Within DFT (r2SCAN), orthorhombic NiPt3Sn (#62) is found to have a site moments (Ni) of 0.97 μB. Within r2SCAN+U, rhombohedral Cs3Rb3NiF8 (#166) is found to have a site moments (Ni) of 1.77 μB. monoclinic GdRhCl6 (#5) was studied in r2SCAN+rVV10, where its site moments (Gd) equals 6.94 μB. Within r2SCAN+rVV10, orthorhombic Ba2MnScSe5 (#36) is found to have a site moments (Mn) of 3.82 μB.